DFT results

formula & space group & case & functional & remark & result \\
\hline
InCu$_{2}$Ho & Fm$\bar{3}$m & - & HSE06 & - & electronic DOS in a window of about ±0.2 eV centered on the Fermi energy 1.466 states/eV per atom; spin polarisation in the vicinity of the Fermi level -74.12 %; maximum local spin moment 3.422 μB \\
MgSc$_{4}$In$_{3}$ & Pmma & In$_{\mathrm{Sc}}$[0] defect (site 2 of 2), supercell of 32 atoms & r2SCAN+D3(BJ)-ATM+SOC & - & electronic DOS in a window of about ±0.4 eV centered on the Fermi energy 0.724 states/eV per atom \\
La$_{2}$YRh$_{4}$Sb$_{3}$ & P-4m2 & Rh$_{\mathrm{i}}$[0] defect, supercell of 30 atoms & PBEsol & - & electronic DOS in a window of about ±0.4 eV centered on the Fermi energy 0.668 states/eV per atom \\
Y$_{4}$ScAlO$_{9}$ & P2$_{1}$/c & - & MACE-MPA-0+D3(BJ) (machine-learned potential) & - & E$_{f}$ -3.62 eV/atom \\
Al$_{3}$BN$_{2}$P$_{2}$ & P-4m2 & V$_{\mathrm{N}}$[0] defect, 64 atoms per supercell, pure elements as reference & LDA & doubtful: it includes the strain energy of another functional's geometry & E$_{f}$ 5.52 eV \\
AlB2-type MgB2 & P6/mmm & Co substituting for Mg, 1 in 8 & HSE06 & doubtful: it includes the strain energy of another functional's geometry & substitutional energy 0.86 eV \\
RuS & P4/nmm & 2D form, thickness of 2 layers & LDA & - & electronic DOS in a window of about ±0.2 eV centered on the Fermi energy 0.308 states/eV per atom \\
SrCu$_{3}$O$_{4}$ & Pm-3n & - & optB88-vdW & - & electronic DOS in a window of about ±0.4 eV centered on the Fermi energy 0.424 states/eV per atom \\
IrCo & R3m & Ru substituting for Co (site 4 of 4), 6.25% Ru & r2SCAN+rVV10 & not the ground state & electronic DOS in a window of about ±0.4 eV centered on the Fermi energy 1.038 states/eV per atom; spin polarisation in the vicinity of the Fermi level -31.73 %; maximum local spin moment 2.070 μB \\
Y$_{2}$ScN$_{3}$ (010) & Immm & 9.5 Å slab & r2SCAN+SOC & - & calculated electronic band gap 0.60 eV \\
Ta$_{2}$NbRu (110) & Fm-3m & 11.3 Å slab & r2SCAN-L & doubtful: it includes the strain energy of another functional's geometry & E$_{surf}$ 2.53 J/m^2 \\
Zr2Pd9Ge & P4/mmm & - & r²SCAN & - & electronic DOS in a window of about ±0.4 eV centered on the Fermi energy 0.211 states/eV per atom \\
KH$_{3}$Cu$_{2}$P$_{2}$O$_{8}$F$_{2}$ & C2/m & V$_{\mathrm{H}}$[0] defect (2-fold site), supercell of 36 atoms & PBEsol & - & total spin moment m$_{s}$ of the cell 3 μB; maximum local spin moment 0.475 μB \\
TiV$_{2}$Mo (110) & F-43m & 6.5 Å slab & LDA & - & electronic DOS in a window of about ±0.2 eV centered on the Fermi energy 1.569 states/eV per atom \\
Ge3SiC4 & Cm & (010) surface, 16.3 Å film & HSE06 & doubtful: it includes the strain energy of another functional's geometry & E$_{surf}$ 1.03 J/m^2 \\
LiLa2RuO6 & P21/c & neutral La vacancy, 40-atom cell & PBEsol+DMFT & not the ground state & largest persistent d-electron local moment in the paramagnet 2.074 μB; maximum short-time (τ = 0) d-shell moment 2.472 μB \\
Sr$_{6}$ZnBi$_{2}$ & P-62m & - & HSE06 & - & calculated electronic band gap 0.00 eV \\
Ni$_{5}$Cu$_{7}$ & P3m1 & Mn$_{\mathrm{Cu}}$ defect (site 6 of 7), 4.76% Mn doping & r²SCAN & - & unit-cell parameter a 2.499 Å; c lattice constant 24.66 Å; average distance from the dopant site to its 12 nearest neighbors 2.539 Å; volumetric strain based on volume per atom 0.797 % \\
Zr4CoNi & I422 & - & EAM (force field) & - & atomic volume 18.0 Å³ per atom \\
NaN$_{3}$ & R-3m & O$_{\mathrm{i}}$[0] defect, supercell of 32 atoms & LDA & - & total spin moment m$_{s}$ of the cell 2 μB; maximum local spin moment 1.002 μB \\
Cu2MoCl6 & R-3 & sheet, 1 layer & r2SCAN+D3(BJ) & - & calculated electronic band gap 0.00 eV \\
Cs$_{2}$HgF$_{4}$ (001) & I4/mmm & 21.4 Å slab & LDA & - & calculated electronic band gap 2.04 eV \\
Y$_{2}$SnC & R-3m & V$_{\mathrm{Sn}}$[0] defect, supercell of 28 atoms & r²SCAN & - & greatest distance moved by any host atom 0.288 Å \\
ordered Ga$_{0.8}$Al$_{0.2}$As$_{0.2}$Sb$_{0.8}$ & R3m & In$_{\mathrm{Al}}$ defect, 1 of 4 replaced & HSE06 & - & electronic DOS in a window of about ±0.4 eV centered on the Fermi energy 0.036 states/eV per atom \\
CaNb$_{2}$O$_{6}$ (010) & C2/m & 3.8 Å slab & HSE12s & - & calculated electronic band gap 5.15 eV \\
Sr$_{2}$SnSb$_{2}$ & P4/mbm & H$_{\mathrm{i}}$[0] defect, 30 atoms per supercell, pure elements as reference & SCAN & doubtful: it includes the strain energy of another functional's geometry & E$_{f}$ 0.18 eV \\
SrPbScBiO$_{6}$ & R3 & - & PBEsol & - & atomic volume 14.0 Å³ per atom \\
VPd$_{2}$ (100) & Immm & 6.7 Å slab & SevenNet-0 (machine-learned potential) & - & E$_{surf}$ 1.82 J/m^2 \\
KNaCdSnS$_{4}$ & I-4 & - & r2SCAN+rVV10 & doubtful: it relaxed to a cell whose proportions differ from the given one's by over 8% & E$_{f}$ -1.06 eV/atom \\
Ag$_{2}$CdSnS$_{2}$Se$_{2}$ & C2 & V$_{\mathrm{Ag}}$[0] defect, 32 atoms per supercell, pure elements as reference & r²SCAN & - & E$_{f}$ 0.97 eV \\
AgCu2Al & Pmmn & (100) surface, 6.4 Å film & HSE06 & doubtful & electronic DOS in a window of about ±0.2 eV centered on the Fermi energy 0.347 states/eV per atom \\
ordered Mg$_{0.5}$Zn$_{0.5}$S (010) & Pmc2$_{1}$ & 20.3 Å slab & r2SCAN+D3(BJ) & - & electron affinity 3.12 eV \\